When MgZr₃C [Pm-3m] is calculated with MS-PBEl, the D(E) averaged from about 0.2 eV below to about 0.2 eV above EF is 0.510 states/eV per atom.
We ran HISS on Ga₇PAs₆ [I-4m2] and found that its theoretical band-gap energy is 2.03 eV.